Computed values

Compound	Space group	Case	Method	Remark	Calculated smallest direct gap [eV]	experimental value
2H-AgAlO₂	-	+2.25% uniaxial strain along [1-100]	mBJ	-	3.656	-
tetragonal AlP	P4₂/mnm	+0.5% biaxial strain in the (100) plane	DFT-HSE06	-	2.528	unstrained AlP (cubic, F-43m): smallest direct gap 3.6 eV (4.2 K, at Γ point)
tetragonal InAlP₂	P4̄m2	+3% biaxial strain in the (001) plane	evGW0@PBEsol	-	2.334	Al0.5In0.5P (alloy, F-43m): smallest direct gap 2.61 eV (film, 6e+17 carriers per cm³, p-type cladding layer in laser structure, photoreflectance)
tetragonal KCdAs	P4/nmm	-	LDA (VWN)	doubtful: the gap is so narrow that the bands may be crossed or inverted	0.034	-